Calculated properties

crystal	space group	method	shear modulus [GPa]	Young's modulus [GPa]
cubic Ga<sub>2</sub>ReW<sub>3</sub>C	Fd-3m	DFT (PBEsol)	103	276
cubic Pb<sub>4</sub>Au<sub>3</sub>NiLa<sub>4</sub>	P-43m	DFT (r2SCAN)	26	69
rhombohedral Ti<sub>4</sub>Sc<sub>5</sub>N<sub>7</sub>	R-3m	DFT (r2SCAN)	131	324
La2PdGe6	Cmce	DFT (r2SCAN)	56	139